Computed values

Ca2MgBi2 in Cmc21 was studied in r2SCAN+rVV10, where its density equals 5.61 g/cm^3, its energy relative to competing phases equals -22 meV/atom and its cohesive energy per atom equals 3.16 eV per atom. Cu2InBSe4 in I-4 was studied in r2SCAN+rVV10, where its density equals 5.81 g/cm^3, its energy relative to competing phases equals 45 meV/atom and its cohesive energy per atom equals 3.83 eV per atom. La5IrPb2 in Pbam was studied in r2SCAN+rVV10, where its density equals 8.38 g/cm^3, its energy relative to competing phases equals -31 meV/atom, its cohesive energy per atom equals 5.14 eV per atom and its density of states at the Fermi energy equals 0.91 per eV per atom. Within DFT (r2SCAN), K2Dy4Cu4S9 in C2/m is found to have a density of 5.26 g/cm^3 and an energy relative to competing phases of 2 meV/atom. Within r2SCAN+rVV10, HgAlSbTe in R3m is found to have a density of 6.26 g/cm^3, an energy relative to competing phases of 42 meV/atom and a cohesive energy per atom of 2.66 eV per atom. Within DFT (r2SCAN), ordered GeSe0.25S0.75 in P-1 is found to have a density of 4.24 g/cm^3, an energy relative to competing phases of 46 meV/atom and a cohesive energy per atom of 3.60 eV per atom. Within DFT (r2SCAN), Sc3ZnN in R-3c is found to have a density of 4.25 g/cm^3, an energy relative to competing phases of -54 meV/atom, a cohesive energy per atom of 4.77 eV per atom and a density of states at the Fermi energy of 0.09 per eV per atom. Within DFT (r2SCAN), LiMg7 in P-6m2 is found to have a density of 1.66 g/cm^3, an energy relative to competing phases of 3 meV/atom, a cohesive energy per atom of 1.71 eV per atom and a density of states at the Fermi energy of 0.36 per eV per atom. MnAu8Sc7S16 in C2/m was studied in r2SCANh, where its density equals 5.68 g/cm^3 and its energy relative to competing phases equals 39 meV/atom. SrPdIn in Pnma was studied in DFT (PBEsol), where its density equals 7.10 g/cm^3, its energy relative to competing phases equals -17 meV/atom and its density of states at the Fermi energy equals 0.51 per eV per atom. Cu2SnSe2S in Cc was studied in DFT (r2SCAN), where its density equals 5.45 g/cm^3, its energy relative to competing phases equals 32 meV/atom and its cohesive energy per atom equals 3.52 eV per atom. Within r2SCAN+rVV10, Hg7Cd24AuTe32 in P-42m is found to have a density of 6.31 g/cm^3, an energy relative to competing phases of 18 meV/atom, a cohesive energy per atom of 2.30 eV per atom and a density of states at the Fermi energy of 0.21 per eV per atom. Within DFT (r2SCAN), NbAl in Cmmm is found to have a density of 5.97 g/cm^3, an energy relative to competing phases of 49 meV/atom, a cohesive energy per atom of 5.36 eV per atom and a density of states at the Fermi energy of 0.41 per eV per atom. YZrPd6 in P4/mmm was studied in DFT (r2SCAN), where its density equals 10.27 g/cm^3, its energy relative to competing phases equals -5 meV/atom, its cohesive energy per atom equals 5.18 eV per atom and its density of states at the Fermi energy equals 0.19 per eV per atom. Within r2SCAN+rVV10, Mg2In2Te2Se3 in P-3m1 is found to have a density of 5.03 g/cm^3 and a cohesive energy per atom of 3.36 eV per atom. Within DFT (r2SCAN), In9Sb8N in P1 is found to have a density of 5.78 g/cm^3, an energy relative to competing phases of 85 meV/atom, a cohesive energy per atom of 2.74 eV per atom and a density of states at the Fermi energy of 0.01 per eV per atom. Within DFT (PBEsol), CaPdIn5 in P4/mmm is found to have a density of 7.38 g/cm^3, an energy relative to competing phases of 2 meV/atom and a density of states at the Fermi energy of 0.37 per eV per atom. Within r2SCANh, Zn26SnS27 in F-43m is found to have a density of 4.12 g/cm^3 and an energy relative to competing phases of 36 meV/atom. Within DFT (r2SCAN), Ca2Pb3O8 in C2/m is found to have a density of 6.95 g/cm^3, an energy relative to competing phases of 19 meV/atom and a cohesive energy per atom of 4.43 eV per atom. Within B3LYP, Ca3ZnZr4(AsO4)8 in I-42m is found to have a density of 4.63 g/cm^3 and an energy relative to competing phases of 51 meV/atom. Within DFT (r2SCAN), InSbTe in P21/m is found to have a density of 5.78 g/cm^3 and a cohesive energy per atom of 2.71 eV per atom. Within r2SCAN+rVV10, ZrNiSi in Pnma is found to have a density of 6.68 g/cm^3, an energy relative to competing phases of -35 meV/atom, a cohesive energy per atom of 6.18 eV per atom and a density of states at the Fermi energy of 0.16 per eV per atom. Within r2SCAN+U, Cu16Cd7NiO32 in I-4 is found to have a density of 6.70 g/cm^3 and an energy relative to competing phases of 24 meV/atom. Within r2SCAN+rVV10, Pr3NbO4I6 in P63/m is found to have a density of 5.75 g/cm^3 and an energy relative to competing phases of 45 meV/atom. Within DFT (r2SCAN), In4AsP3 in Amm2 is found to have a density of 4.93 g/cm^3, an energy relative to competing phases of 5 meV/atom and a cohesive energy per atom of 3.20 eV per atom. YCuIn in P-62m was studied in r2SCAN+rVV10, where its density equals 7.17 g/cm^3, its energy relative to competing phases equals -36 meV/atom, its cohesive energy per atom equals 4.22 eV per atom and its density of states at the Fermi energy equals 0.37 per eV per atom. Within DFT (r2SCAN), Ti3PbC2 in P63/mmc is found to have a density of 7.58 g/cm^3, a cohesive energy per atom of 6.16 eV per atom and a density of states at the Fermi energy of 0.343 per eV per atom. Within DFT (r2SCAN), NiPdTe in P4/nmm is found to have a density of 9.59 g/cm^3, an energy relative to competing phases of 100 meV/atom, a cohesive energy per atom of 3.84 eV per atom and a density of states at the Fermi energy of 0.73 per eV per atom. Within DFT (r2SCAN), Ti2CO in I41/amd is found to have a density of 5.16 g/cm^3, an energy relative to competing phases of 25 meV/atom, a cohesive energy per atom of 6.89 eV per atom and a density of states at the Fermi energy of 0.38 per eV per atom. Zr2Ni2Pb in Cmmm was studied in DFT (r2SCAN), where its density equals 9.29 g/cm^3, its energy relative to competing phases equals 32 meV/atom, its cohesive energy per atom equals 5.13 eV per atom and its density of states at the Fermi energy equals 0.57 per eV per atom. Al2S3 in R-3c was studied in DFT (r2SCAN), where its density equals 2.90 g/cm^3, its energy relative to competing phases equals 37 meV/atom and its cohesive energy per atom equals 4.41 eV per atom. Experiment gives it a density of 2.36 g/cm³ (γ). Experiment gives Al2S3 (P61) a cohesive energy of 4.59 eV per atom (heats of formation). schreibersite (Fe3P) was studied in DFT (r2SCAN), where its density equals 7.25 g/cm^3, its energy relative to competing phases equals -25 meV/atom, its cohesive energy per atom equals 4.61 eV per atom and its density of states at the Fermi energy equals 0.49 per eV per atom. When it is measured, the density is 7.11 g/cm³ (Fe3P type).